r2SCAN on r2SCAN+rVV10 geometries gives a surface Si atom (bonded to Si and 2 Ge, and to P of the adsorbate; 0.7 Å below the adsorbate-free surface's top heavy atom) beside intact adsorbed PH3 on clean p(2×2)-reconstructed Si0.5Ge0.5(100) surface with asymmetric dimers (0.82 nm⁻² coverage) (remark: one random arrangement of the alloy) a Bader effective charge of silicon in the ground state of 0.29 e and a QTAIM charge of Si in the presence of the core hole, including the hole's charge of -0.52 e.